* an α-In2Se3-type monolayer of In2Se3, at -2% biaxial strain, uniform polarization reversal at fixed lattice, starting with the fourfold metal below and sixfold above, s is the path length over all atoms: r²SCAN+rVV10 (remark: not checked against measurements) electrostatic potential jump across the slab at s = 2.94 Å, top minus bottom vacuum -0.08 V, electrostatic potential jump across the slab at s = 3.38 Å, top minus bottom vacuum 0.40 V, electrostatic potential jump across the slab at s = 3.79 Å, top minus bottom vacuum 0.78 V, electrostatic potential jump across the slab at s = 4.25 Å, top minus bottom vacuum 1.07 V, electrostatic potential jump across the slab at s = 4.66 Å, top minus bottom vacuum 1.26 V, electrostatic potential jump across the slab at s = 5.07 Å, top minus bottom vacuum 1.36 V